Simulation summary

Hf<sub>3</sub>ZrIr<sub>4</sub>As<sub>4</sub> in P-43m / r2SCAN0 / ΔE<sub>mix</sub> vs. F-43m ZrIrAs and F-43m HfIrAs -0.727 meV per atom